Calculated properties

When BaTiN₂ (P4/nmm) is calculated with r²SCAN, the elastic shear modulus is 49 GPa and the E-modulus is 129 GPa.
When V₁₂WN₃ (R-3) is calculated with r²SCAN, the elastic shear modulus is 84 GPa and the E-modulus is 224 GPa.
We ran r²SCAN+rVV10 on Li₂GdSiN₃ (C2/m) and found that its elastic shear modulus is 56 GPa and its E-modulus is 136 GPa.
We ran r²SCAN on Lu₉V₆C₁₄ (C2/m) and found that its elastic shear modulus is 130 GPa and its E-modulus is 312 GPa.
When NiZnSi (F-43m) is calculated with r²SCAN, the elastic shear modulus is 40 GPa and the E-modulus is 111 GPa.
We ran r²SCAN+rVV10 on CaPbS2 (Fd-3m) and found that its elastic shear modulus is 36 GPa and its E-modulus is 91 GPa.
We ran r²SCAN+rVV10 on Cu4Be3Sn (P4/nmm) and found that its elastic shear modulus is 30 GPa and its E-modulus is 82 GPa.
We ran r²SCAN on GdScO₃ (Pnma) and found that its elastic shear modulus is 88 GPa and its E-modulus is 228 GPa.
When double perovskite La₂MgTiO₆ is calculated with r²SCAN+U, the elastic shear modulus is 91 GPa and the E-modulus is 229 GPa.
When TaW₈Re₄Si₂₆ (I4/m) is calculated with r²SCAN, the elastic shear modulus is 185 GPa and the E-modulus is 438 GPa.
We ran r²SCAN on Rb₈Zn₈Mo₁₂O₄₇(O₂) (P1) and found that its elastic shear modulus is 22 GPa and its E-modulus is 54 GPa.
When monoclinic GaTe (C2/m) is calculated with r²SCAN+D4, the elastic shear modulus is 14 GPa and the E-modulus is 35 GPa.
When Zr3Os2Hg2 (I4/mmm) is calculated with r²SCAN, the elastic shear modulus is 50 GPa and the E-modulus is 133 GPa.
When Ca3Mg4Si4 (Immm) is calculated with r²SCAN, the elastic shear modulus is 44 GPa and the E-modulus is 105 GPa.
When ScHfRu₂ (Fm-3m) is calculated with r²SCAN, the elastic shear modulus is 88 GPa and the E-modulus is 227 GPa.
When TiMo₅HTe₈ (P3₁) is calculated with r²SCAN, the elastic shear modulus is 18 GPa and the E-modulus is 47 GPa.
We ran r²SCAN on Zn₂₃Be₂S₂₄ (P1) and found that its elastic shear modulus is 34 GPa and its E-modulus is 89 GPa.
When CaSiO₃ (C2/c) is calculated with r²SCAN, the elastic shear modulus is 44 GPa and the E-modulus is 112 GPa.
We ran r²SCAN on La₂O (P4/mmm) and found that its elastic shear modulus is 29 GPa and its E-modulus is 77 GPa.
When GeIrO4 (P2/m) is calculated with r²SCAN, the elastic shear modulus is 44 GPa and the E-modulus is 108 GPa.
When Cs₂Sc₄O₇ (C2/m) is calculated with r²SCAN+rVV10, the elastic shear modulus is 36 GPa and the E-modulus is 95 GPa.
When ordered Cd₀.₇₅Zn₀.₂₅P₂ (P2₁) is calculated with r²SCAN, the elastic shear modulus is 33 GPa and the E-modulus is 85 GPa.
When GdInBr₆ (C2) is calculated with r²SCAN+rVV10, the elastic shear modulus is 7 GPa and the E-modulus is 18 GPa.
We ran r²SCAN on Sr₃Ag₅S₆ (P31m) and found that its elastic shear modulus is 20 GPa and its E-modulus is 53 GPa.
When zircon LuVO₄ is calculated with r²SCAN, the elastic shear modulus is 58 GPa and the E-modulus is 155 GPa.
When NiCd₂ (I4/mcm) is calculated with PBEsol, the elastic shear modulus is 29 GPa and the E-modulus is 76 GPa.
When NaLaVO₄ (P4/nmm) is calculated with r²SCAN, the elastic shear modulus is 54 GPa and the E-modulus is 142 GPa.
When NbGaGe (Cmcm) is calculated with r²SCAN, the elastic shear modulus is 96 GPa and the E-modulus is 236 GPa.
We ran r²SCAN on NbOsIrZn (F-43m) and found that its elastic shear modulus is 120 GPa and its E-modulus is 312 GPa.
We ran r²SCAN on BaPtSb (P6₃/mmc) and found that its elastic shear modulus is 24 GPa and its E-modulus is 65 GPa.
When Na₂La₁₄Ge₇Te₈ (C2/m) is calculated with r²SCAN, the elastic shear modulus is 26 GPa and the E-modulus is 65 GPa.
We ran r²SCAN+rVV10 on BSe (C2/m) and found that its elastic shear modulus is 33 GPa and its E-modulus is 80 GPa.